compound, space group, system, functional, remark, result
beta-molybdenum diboride, "R-3m, #166", "vanadium atom occupying a Mo lattice site, site fraction 1/8", r2SCAN, -, electronic DOS in a window of about ±0.4 eV centered on the Fermi energy 0.303 states/eV per atom
NbO, Pm-3m, "W substituting for Nb, 16.7% W", PBEsol+SOC, -, electronic DOS in a window of about ±0.4 eV centered on the Fermi energy 0.489 states/eV per atom
Pt2Ag5, "C2/m, #12", "(100) slab, 8.9 Å thick layer", r2SCAN, -, WF 4.93 eV
KFeO2, I-42d, "Ag substituting for K, 1 in 8", vdW-DF-cx, -, calculated widest gap in the density of states around EF 1.251 eV; calculated energy separation between the highest filled and lowest empty states 1.251 eV
PtZnIn, "F-43m, #216", "(110) slab, 4.3 Å thick layer", TM, -, electronic DOS in a window of about ±0.2 eV centered on the Fermi energy 0.360 states/eV per atom
lanthanum scandate (LaScO3), "P-6m2, #187", "neutral O vacancy, 45-atom simulation cell", BEEF-vdW, "doubtful: the moment doesn't fit the electron count, so bands are partly filled on this k-mesh", net spin magnetisation per cell 0.998 Bohr magnetons; maximum local spin moment 0.087 Bohr magnetons
NbTi3O8, "C2/m, #12", "In atom occupying a Ti lattice site (site 1 of 2), site fraction 1/12", r2SCAN, -, ΔE_sub 3.99 eV
CaPdRuGe2, "I-4m2, #119", "In atom occupying a Pd lattice site, site fraction 1/5", PBEsol, -, ΔE_sub 2.37 eV
ZnHg7Se2Te4S2, "P1, #1", -, Stillinger-Weber (force field), -, G_VRH 16.52 GPa; Young's modulus E in the Hill approximation 44.71 GPa; frequency of the highest optical mode at Γ in the computed cell 379.4 cm-1; formation energy referenced to the Cm phases of Zn4SeTe2S and Hg4SeTe2S 7.861 meV/atom; νH 0.353; polycrystalline P-wave velocity 3.046 km s⁻¹
Ag2InAlTe4, "I-4, #82", -, MS1, -, calculated widest gap in the density of states around EF 0.865 eV; calculated energy separation between the highest filled and lowest empty states 0.865 eV
RuPt12Pd3, P4/mmm, -, AM05, -, electronic DOS in a window of about ±0.4 eV centered on the Fermi energy 1.491 states/eV per atom
Ta10Ge5Si, "I422, #97", -, PBEsol, -, electronic DOS in a window of about ±0.4 eV centered on the Fermi energy 0.394 states/eV per atom; G_VRH 123.5 GPa; Young's modulus E in the Hill approximation 311.5 GPa; C11 407.4 GPa; C12 116.5 GPa; C13 141.6 GPa